[rev-vdW-DF2] substitutional Al on one Si site 4.5 Å below the Si-terminated IrSi(011) surface, axes chosen so that b < a < c (remark: this method missed its lab check on pure metals): formation energy of substitutional Al on the Si site (referenced to the elemental solids) = 0.23 eV
[r²SCAN+rVV10] wurtzite Al0.67Sc0.33N(0001) capacitor with short-circuited Nb(110) electrodes, abrupt-interface single-domain slab with 8 cation planes, minority cations forming ordered zigzag chains, film lattice imposed in plane on bcc Nb (remark: this method missed its lab check; the electrode is strained by up to 5.1%; includes any change in the interface's bonding): Φ_n(P away from electrode) − Φ_n(P toward electrode) = -0.11 eV, thick-film-scaled change in the interfacial barrier E_C − E_F on ferroelectric switching (P away from minus toward the electrode) = -0.11 eV, effective screening length of the electrodes = -0.005 Å
[RPBE//rev-vdW-DF2] OH adlayer on the Si/Ti-terminated C54-TiSi2(131) surface (a < b < c), A = 1.11 nm² (remark: not checked against measurements): ΔE_f per adsorbate at 0.9 nm^-2 vs. H2O(g) and H2(g), mean = -1.18 eV, ΔE_f per adsorbate at 2.7 nm^-2 vs. H2O(g) and H2(g), mean = -1.18 eV, ΔE_f per adsorbate at 5.4 nm^-2 vs. H2O(g) and H2(g), mean = -0.87 eV, ΔE_f per adsorbate at 8.1 nm^-2 vs. H2O(g) and H2(g), mean = -0.76 eV, ΔE_f per adsorbate at 10.9 nm^-2 vs. H2O(g) and H2(g), mean = -0.60 eV
[r2SCAN meta-GGA] amorphous 4:2:3 indium-gallium-zinc oxide, In atom (bonded to 5 O; to 6 O without the defect; 2.38 Å from the defect) at an O vacancy holding two H (charge +2; as one H on metal and a hydroxyl; the missing O was bonded to 2 In and 2 Ga; nearest metals Ga at 1.8 Å, Ga at 2.2 Å, In at 2.4 Å, In at 2.5 Å and Zn at 3.5 Å) (remark: such values missed their lab check, which had only other elements; a learned potential made the glass): ¹¹⁵In nuclear quadrupole coupling constant (C_Q) = 283 MHz, quadrupolar asymmetry parameter η_Q = 0.76